Computed values

compound	symmetry	system	method	longest distance from Ge to its first shell of neighbours [Å]	change in volume [%]
PdNiGeSi	Pm	at 9 GPa	r2SCAN	2.743	-4.983